Simulation summary

r2SCAN+rVV10 run on Ge₅OSe₄ (space group P3̄, No. 147) finished: density = 5.17 g/cm³, energy above competing phases = 46 meV/atom, cohesive energy = 3.83 eV/atom
DFT (PBEsol) run on CoNTi (space group P4/nmm, No. 129) finished: energy of formation = -1.2 eV/atom
PET-MAD, harmonic, on a structure that the potential relaxed and DFT didn't run on Sc2MoO5 (space group C2/m) finished: lowest optical phonon at Γ (negative if imaginary) by a learned potential = 153 cm⁻¹, highest phonon at Γ without the LO shift by a learned potential = 750 cm⁻¹, lowest phonon among the waves that double the cell (negative if imaginary) by a learned potential = 63 cm⁻¹, most imaginary phonon (negative, or 0 if there is none) by a learned potential = 0 cm⁻¹, top of the phonon spectrum by a learned potential = 750 cm⁻¹, mean phonon frequency by a learned potential = 358 cm⁻¹
r2SCAN meta-GGA run on Gd₃O₄ (space group P3̄m1, No. 164) finished: density = 8.39 g/cm³, energy above competing phases = 39 meV/atom, cohesive energy = 6.85 eV/atom, states at Fermi level = 0.03 per eV per atom
r2SCAN meta-GGA run on CoGaIr₂ (space group Fm3̄m, No. 225) finished: calculated band gap = 0.0 eV
r2SCAN meta-GGA run on Cu₃Ni₃Te (space group Amm2, No. 38) (remark: the magnetic order is undecided) finished: largest atomic moment = 0.53 μB, magnetisation = 0.07 T, size of the spin polarisation at Fermi level = 31 %, lead of parallel spins over the best other order = -1 meV per magnetic atom
r2SCAN meta-GGA run on Fe₁₀Ni₇O₂₄ (space group P1̄, No. 2) finished: net moment = 0.0 μB/atom
r2SCAN meta-GGA run on Os₃Ru₆Sb₄Ti₇ (space group R3m, No. 160) finished: shear modulus = 104 GPa, Young's modulus = 268 GPa
r2SCAN+rVV10 run on CrHfNSe₂ (space group R3̄m, No. 166) (remark: the magnetic order is undecided) finished: largest atomic moment = 2.93 μB, magnetisation = 0.40 T, lead of parallel spins over the best other order = 0.0 meV per magnetic atom
HSE06+D3 run on Ag₂RhSe₅Si (space group C2/m, No. 12) finished: calculated band gap = 1.4 eV
r2SCAN+DMFT at 600 K, paramagnetic run on CoNSr (space group Pbcm, No. 57), double counting: following, bands: r2scan, kelvin: 600 finished: paramagnet's gap by DMFT = 0.0 eV, paramagnet's largest lasting local moment along one axis by DMFT = 0.35 μB, largest instantaneous local moment along one axis by DMFT = 1.46 μB
r2SCAN+U run on CuNdO₃ (space group Pbcm, No. 57) finished: bulk modulus = 136 GPa
the learned potential PET-MAD, at its own relaxed structure and not DFT's run on BIrY (space group P2₁/c, No. 14) finished: volume in a learned potential, at its own relaxed structure = 16.30 Å³ per atom, formation energy in a learned potential, at its own relaxed structures = -0.646 eV per atom, energy above rivals in a learned potential, at its own relaxed structures = 177 meV per atom
r2SCAN+U+rVV10 run on AgFeO₄Se (space group Pca2₁, No. 29) finished: density = 5.41 g/cm³, energy above competing phases = 84 meV/atom
r2SCAN meta-GGA run on C₂CaFe (space group Amm2, No. 38) finished: density = 3.79 g/cm³, energy above competing phases = 111 meV/atom, cohesive energy = 5.56 eV/atom
r2SCAN+rVV10 run on VSb2Se7 (space group C2/m) (remark: the magnetic order is undecided) finished: net moment = 0.0 μB/atom